Calculated properties

| Crystal | Space group | Theory | Result |
|---|---|---|---|
| Mg1 Pt2 Sc1 Sr1 | I4̄m2, No. 119 | DFT-r2SCAN | mean Sr Bader volume 19.3 Å^3; mean Sc Bader volume 12.2 Å^3; mean Mg Bader volume 6.7 Å^3; mean Pt Bader volume 36.8 Å^3 |
| In1 P1 S4 | I4̄, No. 82 | DFT-r2SCAN | mean In Bader volume 18.8 Å^3; mean P Bader volume 10.2 Å^3; mean S Bader volume 30.2 Å^3 |
| In3Ga2Sn4 | C2/c | DFT-r2SCAN | mean In Bader volume 26.9 Å^3; mean Ga Bader volume 21.1 Å^3; mean Sn Bader volume 28.8 Å^3 |
| La3 Ru1 Zn1 | P1̄, No. 2 | DFT-r2SCAN | mean La Bader volume 27.5 Å^3; mean Ru Bader volume 27.4 Å^3; mean Zn Bader volume 31.7 Å^3 |